## melt-quenched amorphous InGaZnO4 (quench rate 3 K/ps), O atom (bonded to 2 Ga and 1 Zn; 2.70 Å from the defect) at interstitial H (charge -1; as H on metal; nearest metals Ga at 1.6 Å, Zn at 2.0 Å, Zn at 2.4 Å, Ga at 3.1 Å and Zn at 3.1 Å)
HSE06 on r²SCAN geometries results
remark: such values missed their lab check; a learned potential made the glass; usually not the lowest form at this charge
¹⁷O C_Q: 4.91 MHz